r²SCAN run on CuZr₂Sb₃ (P4̄m2) finished: phonon energy below which half of the resistivity at 77 K lies = 11 meV
PBEsol + spin-orbit coupling run on Ir₃V (Pm3̄m) finished: phonon energy below which half of the resistivity at 77 K lies = 18 meV
PBEsol + spin-orbit coupling run on IrIn2 (Fddd) finished: phonon energy below which half of the resistivity at 77 K lies = 8.6 meV
r²SCAN run on ThCu2Si2 (I4/mmm) finished: phonon energy below which half of the resistivity at 77 K lies = 12 meV
r²SCAN run on YPt4Au (F-43m) finished: phonon energy below which half of the resistivity at 77 K lies = 5.8 meV
r²SCAN run on RhLaAs (I4₁md) finished: phonon energy below which half of the resistivity at 77 K lies = 10 meV
r²SCAN run on Y4AsP2S (P2/m) finished: phonon energy below which half of the resistivity at 77 K lies = 17 meV
r²SCAN run on Cu₂CaGe₂ (I4/mmm) finished: phonon energy below which half of the resistivity at 77 K lies = 11 meV
r²SCAN run on V₃Ti₂C₄ (C2/m) finished: phonon energy below which half of the resistivity at 77 K lies = 26 meV
r²SCAN run on MoP₂ (Cmc2₁) finished: phonon energy below which half of the resistivity at 77 K lies = 24 meV
r²SCAN run on PdBaAs (P6̄m2) finished: phonon energy below which half of the resistivity at 77 K lies = 9.2 meV
r²SCAN run on InCu₂Lu₂ (P4/mbm) finished: phonon energy below which half of the resistivity at 77 K lies = 9.9 meV
r²SCAN run on PdNdGe₂ (Cmcm) finished: phonon energy below which half of the resistivity at 77 K lies = 9.8 meV
r²SCAN run on Ti₃S₄ (P6₃/m) finished: phonon energy below which half of the resistivity at 77 K lies = 21 meV
r²SCAN run on YRu2P2 (I4/mmm) finished: phonon energy below which half of the resistivity at 77 K lies = 16 meV
r²SCAN run on Ti₂CN (P4/mmm) finished: phonon energy below which half of the resistivity at 77 K lies = 23 meV
r²SCAN run on OsLaSi₃ (I4mm) finished: phonon energy below which half of the resistivity at 77 K lies = 15 meV
r²SCAN run on omega-Zr (P6/mmm) finished: phonon energy below which half of the resistivity at 77 K lies = 14 meV
r²SCAN run on Ga₂Zr (Cmmm) finished: phonon energy below which half of the resistivity at 77 K lies = 15 meV
r²SCAN run on Ni3Sn-type LaAl3 (P63/mmc) finished: phonon energy below which half of the resistivity at 77 K lies = 14 meV
r²SCAN run on In₅RhZr (P4/mmm) finished: phonon energy below which half of the resistivity at 77 K lies = 11 meV
r²SCAN run on Ta2Ge (I4/mcm) finished: phonon energy below which half of the resistivity at 77 K lies = 11 meV
r²SCAN run on Al₂Au₂Tb (P4/nmm) finished: phonon energy below which half of the resistivity at 77 K lies = 8.7 meV
r²SCAN run on RuScSi (P6̄2m) finished: phonon energy below which half of the resistivity at 77 K lies = 19 meV
r²SCAN run on Sn₂Rh₂Ba (I4/mmm) finished: phonon energy below which half of the resistivity at 77 K lies = 7.2 meV
r²SCAN run on ThRhSn (P-62m) finished: phonon energy below which half of the resistivity at 77 K lies = 9.1 meV
r²SCAN run on CrB-type NbB (Cmcm) finished: phonon energy below which half of the resistivity at 77 K lies = 27 meV
r²SCAN run on PdMgLaGe₂ (I4̄m2) finished: phonon energy below which half of the resistivity at 77 K lies = 12 meV
r²SCAN run on FeSi-type ZrSb finished: phonon energy below which half of the resistivity at 77 K lies = 15 meV
r²SCAN run on PdSrGeN (P4/nmm) finished: phonon energy below which half of the resistivity at 77 K lies = 15 meV
r²SCAN run on ThRuSi3 (I4mm) finished: phonon energy below which half of the resistivity at 77 K lies = 16 meV
r²SCAN run on GaNiEr (Pnma) finished: phonon energy below which half of the resistivity at 77 K lies = 9.4 meV